First-principles data

Q: What does r²SCAN+rVV10 give for Ba5Bi3 [P63/mcm, #193] (absolute temperature 300 K)?
A: The lattice thermal conductivity (a) is 0.60 W/(m K), the lattice thermal conductivity (b) is 0.60 W/(m K) and the lattice thermal conductivity (c) is 0.43 W/(m K).

Q: What does r²SCAN give for CuPtF6 [Cc, #9] (absolute temperature 600 K)?
A: The lattice thermal conductivity is 1.7 W/(m K), the isotopically pure lattice thermal conductivity is 1.7 W/(m K), the lattice thermal conductivity in 100 nm grains is 1.5 W/(m K), the lattice thermal diffusivity is 0.51 mm²/s, the isochoric heat capacity is 3.28 MJ/(m³ K) and the heat capacity weighted anharmonic linewidth percent of frequency is 7.1.

Q: What does r²SCAN give for Y6MnSi2S14 [P3, #143] (absolute temperature 300 K)?
A: The lattice thermal conductivity (a) is 1.9 W/(m K), the lattice thermal conductivity (b) is 1.9 W/(m K) and the lattice thermal conductivity (c) is 2.0 W/(m K).

Q: What does r²SCAN give for La3AlVS7 [P63, #173] (absolute temperature 300 K)?
A: The lattice thermal conductivity (a) is 1.8 W/(m K), the lattice thermal conductivity (b) is 1.8 W/(m K) and the lattice thermal conductivity (c) is 3.1 W/(m K).

Q: What does r²SCAN+rVV10 give for SnP2Se3S3 [R3, #146] (absolute temperature 600 K)?
A: The lattice thermal conductivity is 1.6 W/(m K), the isotopically pure lattice thermal conductivity is 1.6 W/(m K), the lattice thermal conductivity in 100 nm grains is 1.2 W/(m K), the lattice thermal diffusivity is 0.99 mm²/s, the isochoric heat capacity is 1.63 MJ/(m³ K) and the heat capacity weighted anharmonic linewidth percent of frequency is 3.4.

Q: What does r²SCAN give for zircon-type ScPO4 (absolute temperature 600 K)?
A: The lattice thermal conductivity (a) is 7.0 W/(m K), the lattice thermal conductivity (b) is 7.0 W/(m K) and the lattice thermal conductivity (c) is 11 W/(m K).

Task: estimate the r²SCAN+rVV10 result for Ag2CuTaTe4 [P-42m, #111] (absolute temperature 300 K).
Answer: lattice thermal conductivity (a) 2.6 W/(m K), lattice thermal conductivity (b) 2.6 W/(m K) and lattice thermal conductivity (c) 3.4 W/(m K)

Q: What does r²SCAN give for CuAuGa2O4 [P-6m2, #187] (absolute temperature 300 K)?
A: The lattice thermal conductivity (a) is 19 W/(m K), the lattice thermal conductivity (b) is 19 W/(m K) and the lattice thermal conductivity (c) is 22 W/(m K).

Q: What does r²SCAN+U give for MgNi2O3 [P-3m1] (at 300 K)?
A: The lattice thermal conductivity (a) is 24 W/(m K), the lattice thermal conductivity (b) is 24 W/(m K) and the lattice thermal conductivity (c) is 20 W/(m K).

Q: What does r²SCAN give for ZnBeSe2 [P3m1, #156] (absolute temperature 300 K)?
A: The lattice thermal conductivity is 22 W/(m K), the isotopically pure lattice thermal conductivity is 24 W/(m K), the lattice thermal conductivity in 100 nm grains is 10 W/(m K), the lattice thermal diffusivity is 12 mm²/s, the isochoric heat capacity is 1.84 MJ/(m³ K) and the heat capacity weighted anharmonic linewidth percent of frequency is 0.76.

Q: What does r²SCAN+rVV10 give for Ba4TeSeS2 [P2/m, #10] (absolute temperature 600 K)?
A: The lattice thermal conductivity (a) is 1.6 W/(m K), the lattice thermal conductivity (b) is 1.6 W/(m K) and the lattice thermal conductivity (c) is 1.6 W/(m K).

Task: estimate the r²SCAN+U result for monoclinic double perovskite Lu2NiMnO6 (absolute temperature 600 K).
Answer: lattice thermal conductivity (a) 3.1 W/(m K), lattice thermal conductivity (b) 3.3 W/(m K) and lattice thermal conductivity (c) 3.0 W/(m K)

Q: What does r²SCAN give for BaIn2F8 [C2/m, #12] (absolute temperature 300 K)?
A: The lattice thermal conductivity (a) is 3.1 W/(m K), the lattice thermal conductivity (b) is 2.4 W/(m K) and the lattice thermal conductivity (c) is 3.5 W/(m K).

Q: What does r²SCAN give for orthorhombic NaTaO3 [Pnma, #62] (absolute temperature 600 K)?
A: The lattice thermal conductivity is 2.7 W/(m K), the isotopically pure lattice thermal conductivity is 2.7 W/(m K), the lattice thermal conductivity in 100 nm grains is 2.6 W/(m K), the lattice thermal diffusivity is 0.81 mm²/s, the isochoric heat capacity is 3.31 MJ/(m³ K) and the heat capacity weighted anharmonic linewidth percent of frequency is 7.8.

Task: estimate the r²SCAN+U result for CoIrAsO6 [P-31c, #163] (absolute temperature 600 K).
Answer: lattice thermal conductivity (a) 5.4 W/(m K), lattice thermal conductivity (b) 5.4 W/(m K) and lattice thermal conductivity (c) 3.2 W/(m K)

Task: estimate the r²SCAN+rVV10 result for Ba3SnO [Imma, #74] (absolute temperature 300 K).
Answer: lattice thermal conductivity 0.99 W/(m K), isotopically pure lattice thermal conductivity 0.99 W/(m K), lattice thermal conductivity in 100 nm grains 0.94 W/(m K), lattice thermal diffusivity 0.79 mm²/s, isochoric heat capacity 1.25 MJ/(m³ K) and heat capacity weighted anharmonic linewidth percent of frequency 7.3

Task: estimate the r²SCAN result for 1:2 ordered perovskite Ba3ZnTa2O9 (absolute temperature 600 K).
Answer: lattice thermal conductivity (a) 2.8 W/(m K), lattice thermal conductivity (b) 2.8 W/(m K) and lattice thermal conductivity (c) 2.3 W/(m K)

Q: What does r²SCAN give for PtVO4 [I41md, #109] (absolute temperature 600 K)?
A: The lattice thermal conductivity is 9.9 W/(m K), the isotopically pure lattice thermal conductivity is 9.9 W/(m K), the lattice thermal conductivity in 100 nm grains is 6.5 W/(m K), the lattice thermal diffusivity is 2.7 mm²/s, the isochoric heat capacity is 3.64 MJ/(m³ K) and the heat capacity weighted anharmonic linewidth percent of frequency is 2.5.

Q: What does r²SCAN give for Mn4RhS8 [C2/m] (at 300 K)?
A: The lattice thermal conductivity (a) is 5.2 W/(m K), the lattice thermal conductivity (b) is 6.6 W/(m K) and the lattice thermal conductivity (c) is 5.3 W/(m K).

Q: What does r²SCAN give for Gd2Si2O7 [Pnma, #62] (absolute temperature 300 K)?
A: The lattice thermal conductivity (a) is 4.1 W/(m K), the lattice thermal conductivity (b) is 5.5 W/(m K) and the lattice thermal conductivity (c) is 4.7 W/(m K).

Q: What does r²SCAN+rVV10 give for Bi2Se3 [P21/m] (at 300 K)?
A: The lattice thermal conductivity is 1.4 W/(m K), the isotopically pure lattice thermal conductivity is 1.4 W/(m K), the lattice thermal conductivity in 100 nm grains is 1.0 W/(m K), the lattice thermal diffusivity is 1.1 mm²/s, the isochoric heat capacity is 1.32 MJ/(m³ K) and the heat capacity weighted anharmonic linewidth percent of frequency is 4.3.
When Bi2Se3 (R-3m) is measured, the thermal conductivity is 2.4 W/(m K) (298 K).

Q: What does r²SCAN give for KSmPdO3 [C2/m, #12] (absolute temperature 300 K)?
A: The lattice thermal conductivity is 4.0 W/(m K), the isotopically pure lattice thermal conductivity is 4.1 W/(m K), the lattice thermal conductivity in 100 nm grains is 2.8 W/(m K), the lattice thermal diffusivity is 1.8 mm²/s, the isochoric heat capacity is 2.30 MJ/(m³ K) and the heat capacity weighted anharmonic linewidth percent of frequency is 4.0.

Task: estimate the r²SCAN result for chalcopyrite MgSiAs2 [I-42d] (at 300 K).
Answer: lattice thermal conductivity 21 W/(m K), isotopically pure lattice thermal conductivity 21 W/(m K), lattice thermal conductivity in 100 nm grains 8.3 W/(m K), lattice thermal diffusivity 13 mm²/s, isochoric heat capacity 1.57 MJ/(m³ K) and heat capacity weighted anharmonic linewidth percent of frequency 0.54

Q: What does r²SCAN+rVV10 give for TlHgAsS3 [Cmce] (at 300 K)?
A: The lattice thermal conductivity is 0.49 W/(m K), the isotopically pure lattice thermal conductivity is 0.49 W/(m K), the lattice thermal conductivity in 100 nm grains is 0.43 W/(m K), the lattice thermal diffusivity is 0.31 mm²/s, the isochoric heat capacity is 1.55 MJ/(m³ K) and the heat capacity weighted anharmonic linewidth percent of frequency is 5.8.

Q: What does r²SCAN give for Ca2Zn2P3 [C2/m, #12] (absolute temperature 300 K)?
A: The lattice thermal conductivity is 3.1 W/(m K), the isotopically pure lattice thermal conductivity is 3.2 W/(m K), the lattice thermal conductivity in 100 nm grains is 2.2 W/(m K), the lattice thermal diffusivity is 1.6 mm²/s, the isochoric heat capacity is 1.92 MJ/(m³ K) and the heat capacity weighted anharmonic linewidth percent of frequency is 2.1.

Task: estimate the r²SCAN+rVV10 result for SiTe2 [I-42d, #122] (absolute temperature 600 K).
Answer: lattice thermal conductivity (a) 1.4 W/(m K), lattice thermal conductivity (b) 1.4 W/(m K) and lattice thermal conductivity (c) 1.7 W/(m K)

Q: What does r²SCAN+rVV10 give for CsMnP [P4/nmm] (at 600 K)?
A: The lattice thermal conductivity is 1.7 W/(m K), the isotopically pure lattice thermal conductivity is 1.7 W/(m K), the lattice thermal conductivity in 100 nm grains is 1.4 W/(m K), the lattice thermal diffusivity is 1.1 mm²/s, the isochoric heat capacity is 1.55 MJ/(m³ K) and the heat capacity weighted anharmonic linewidth percent of frequency is 2.7.

Task: estimate the r²SCAN result for TlSr2NbO6 [P21/c] (at 300 K).
Answer: lattice thermal conductivity (a) 2.8 W/(m K), lattice thermal conductivity (b) 2.5 W/(m K) and lattice thermal conductivity (c) 2.8 W/(m K)

Task: estimate the r²SCAN result for BaTh(PO4)2 [C2/c] (at 600 K).
Answer: lattice thermal conductivity (a) 0.73 W/(m K), lattice thermal conductivity (b) 1.1 W/(m K) and lattice thermal conductivity (c) 1.0 W/(m K)

Task: estimate the r²SCAN+rVV10 result for SrCaTe2 [R-3m, #166] (absolute temperature 300 K).
Answer: lattice thermal conductivity 6.8 W/(m K), isotopically pure lattice thermal conductivity 7.0 W/(m K), lattice thermal conductivity in 100 nm grains 4.6 W/(m K), lattice thermal diffusivity 5.8 mm²/s, isochoric heat capacity 1.17 MJ/(m³ K) and heat capacity weighted anharmonic linewidth percent of frequency 1.1

Task: estimate the r²SCAN result for InGaO2 [R-3m, #166] (absolute temperature 300 K) (remark: metallic, and in good metals electrons carry most of the heat; the lattice part leaves out scattering by electrons, so may be too high).
Answer: lattice thermal conductivity (a) 21 W/(m K), lattice thermal conductivity (b) 21 W/(m K) and lattice thermal conductivity (c) 13 W/(m K)

Task: estimate the r²SCAN+U+rVV10 result for Sr3Fe2O5Br2 [I4/mmm, #139] (absolute temperature 300 K).
Answer: lattice thermal conductivity 3.1 W/(m K), isotopically pure lattice thermal conductivity 3.1 W/(m K), lattice thermal conductivity in 100 nm grains 2.5 W/(m K), lattice thermal diffusivity 1.4 mm²/s, isochoric heat capacity 2.16 MJ/(m³ K) and heat capacity weighted anharmonic linewidth percent of frequency 3.6